First-principles data

Nb₄B₂PtSe in #187 by optB88-vdW => DOS within ~0.2 eV of EF 0.479 states/eV per atom
ZrIrAs in #131 by r2SCAN => ρ 10.11 g/cc, average nearest-neighbor distance 2.679 Å
CdFeIr₂ in #225 by PBEsol => ρ 15.58 g/cc, average nearest-neighbor distance 2.675 Å, a-axis lattice constant 6.177 Å, average Cd-site bond length (8 nearest neighbors) 2.675 Å
OsO₄ in #121 by HSE06+D3 => ρ 4.769 g/cc, average nearest-neighbor distance 1.701 Å, a-axis lattice constant 4.673 Å, unit cell dimension c 8.108 Å, average Os-site bond length (4 nearest neighbors) 1.701 Å [measured: OsO4 (monoclinic, C2/c): density = 4.906 g/cm³ (295 K)]